hexagonal Li2Pt in No. 191 was studied in r2SCAN, where its real part of the dielectric function at 633 nm equals 5.1 and its imaginary part of the dielectric function at 633 nm equals 8.6. tetragonal Ta4MnNi in No. 97 was studied in r2SCAN, where its principal EFG component Vzz at the Ta site equals 9.07 ×10²¹ V/m², its asymmetry parameter of the electric field gradient at Ta equals 0.13, its abs(CQ) for Ta equals 695 MHz, its highest-frequency Ta NQR line equals 149 MHz, its principal EFG component Vzz at the Mn site equals 0.23 ×10²¹ V/m² and its asymmetry parameter of the electric field gradient at Mn equals 0.00. monoclinic Ni3RhAs8 in No. 10 was studied in r2SCAN, where its real part of the dielectric function at 633 nm equals 11 and its imaginary part of the dielectric function at 633 nm equals 24. Within r²SCAN+rVV10, trigonal Cu3P2Se8 in No. 164 is found to have an average Bader volume of Cu of 12.2 Å3, an average Bader volume of P of 15.1 Å3 and an average Bader volume of Se of 30.5 Å3. Within r2SCAN, tetragonal BaCe2AgS5 in No. 140 is found to have a ΔEf of -1.94 eV per atom. Within r2SCAN, rhombohedral Sc4Ru2PdSn in No. 166 is found to have a reflectivity at 450 nm of 41 %, a reflectivity at 550 nm of 42 %, a reflectivity at 633 nm of 40 % and a reflectivity at 650 nm of 41 %. Within r2SCAN, rhombohedral Y5Hf3N8 in No. 166 is found to have a principal EFG component Vzz at the Hf site of 4.86 ×10²¹ V/m², an asymmetry parameter of the electric field gradient at Hf of 0.45, an abs(CQ) for Hf of 396 MHz and a highest-frequency Hf NQR line of 83.2 MHz. SrSb2F12 in P-1 was studied in r²SCAN + SOC, where its valence-band spin splitting Δv equals 0.00 meV, its linear-in-k valence-band spin-splitting parameter equals 0.00 eV Å, its conduction-band spin splitting Δc equals 0.00 meV and its spin-splitting coefficient αCB equals 0.00 eV Å. C2H12N6O8S2Zn in I-42d was studied in r²SCAN+rVV10, where its ∂Eg/∂p equals 22.0 meV/GPa, its calculated volume deformation potential of the band gap aV equals -0.60 eV, its calculated rate of change of the minimum vertical gap with the natural logarithm of volume equals -0.58 eV and its bulk modulus equals 27.4 GPa. Within HSE06, trigonal NaAgNpBr6 in No. 163 is found to have a calculated Eg (direct) of 2.59 eV. tetragonal NaCmNb4O12 in No. 139 was studied in r2SCAN, where its Cm 6d electron count per atom (filled states) equals 1.0, its occupied Cm 6d band center relative to the VBM equals -3.23 eV, its Cm 5f electron count per atom (filled states) equals 7.1, its occupied Cm 5f band center relative to the VBM equals -1.42 eV, its electron occupation of the 4d subshell per niobium atom equals 2.4 and its mean energy of the filled niobium 4d states measured from the valence band edge equals -4.19 eV. C14H16N2OS in P21 was studied in r²SCAN+rVV10, where its electron effective mass mn* (density of states) equals 14 m0, its effective density of states at the conduction band edge at room temperature equals 1.3e+21 cm⁻³, its energy separation to the next conduction band equals 0.00 eV, its hole effective mass equals 16 m0, its valence-band density-of-states effective mass equals 11 m0 and its effective density of states in the valence band at room temperature equals 9.6e+20 cm⁻³. Within r2SCAN, LiErSn in P63mc is found to have an average Bader volume of Li of 3.6 Å3, an average Bader volume of Er of 19.2 Å3 and an average Bader volume of Sn of 44.7 Å3. tetragonal Fr2NbBr4Cl2 in No. 139 was studied in r²SCAN+rVV10 shifted to the HSE06 gap, where its static index of refraction (electronic only) equals 1.91, its optical permittivity ε_opt equals 3.63, its n(589 nm) equals 1.97, its optical birefringence (λ → ∞) equals 0.008, its Δn at 589 nm equals 0.034 and its direct optical absorption onset E_onset at 1 μm⁻¹ equals 1.77 eV. Fr2PdCl5 in P4/mmm was studied in r²SCAN+rVV10, where its hole effective mass mh* in the (001) plane equals 33 m0 and its hole mass parallel to the c-axis equals 0.047 m0. Within r²SCAN+U, monoclinic Ba3ScMo2O9 in No. 8 is found to have a stiffness coefficient c11 of 276 GPa, a stiffness coefficient c12 of 91.2 GPa, a stiffness coefficient c13 of 98.5 GPa, a stiffness coefficient c22 of 292 GPa, a stiffness coefficient c23 of 93.4 GPa and a stiffness coefficient c33 of 280 GPa. Within r²SCAN+rVV10, monoclinic C14H12MnN2O6 in No. 14 is found to have a NN H–O separation of 0.98 Å, a NN H–C separation of 1.08 Å, a NN C–O separation of 1.25 Å, a shortest N–N bond length of 1.26 Å, a shortest C–C bond length of 1.38 Å and a NN Mn–O separation of 2.13 Å. Within r2SCAN, cubic BaCu3S3 in No. 223 (remark: metallic, and in good metals electrons carry most of the heat) is found to have a K/G of 6.73, a speed of sound (longitudinal) of 4.22 km/s, a transverse speed of sound of 1.49 km/s, a Debye-averaged speed of sound of 1.69 km/s, a characteristic Debye temperature Θ of 187 K and a minimum lattice thermal conductivity of 0.56 W/(m·K). Within r2SCAN, rhombohedral Cu2MgCr4S8 in No. 166 is found to have a spontaneous magnetization of 0.55 T. orthorhombic La2Cu2O5 in No. 55 was studied in r2SCAN, where its average spin moment per Cu atom including induced moments equals 0.66 Bohr magnetons. triclinic C14H16CoN6O4S2 in No. 2 was studied in r²SCAN+rVV10, where its magnetic moment on the cobalt atom equals 2.58 Bohr magnetons. Within r2SCAN, CeZr2GeO8 in I-42m is found to have an energy separation to the next conduction band of 0.00 eV, a hole effective mass of 1.9 m0, a valence-band density-of-states effective mass of 5.4 m0, an effective density of states in the valence band at room temperature of 3.2e+20 cm⁻³ and a splitting of the top two valence bands of 0.25 eV. Within r²SCAN+U, trigonal Rb3ZnNi2F9 in No. 164 is found to have a highest spin moment in any atom-centred sphere of 1.75 Bohr magnetons. hexagonal indium(I) selenide in No. 194 was studied in r²SCAN+rVV10, where its cell volume per atom equals 27.4 Å3/atom.